DFT results

With rev-vdW-DF2, we obtain for Ag8Al3(001) surface (C2/m) (10.1 Å thick layer) a density of states within about 0.2 eV of the Fermi level of 0.298 states/eV per atom.

With DFT (PBEsol), we obtain for Co2AgSn4(10-11) surface (R-3m) (7.1 Å thick layer) a density of states within about 0.2 eV of the Fermi level of 0.692 states/eV per atom.

Calculations on a slab model of the (0001) surface of Ca3Mg4Y2 (approximately 10 Å thick, indexed in the ordered unit cell, with Sr on the outermost Ca sites) with PBEsol+SOC yield a density of states within about 0.2 eV of the Fermi level of 1.041 states/eV per atom.

Calculations on Nb6VPd (I4/mmm) with SG4 yield a density of states within about 0.2 eV of the Fermi level of 0.946 states/eV per atom.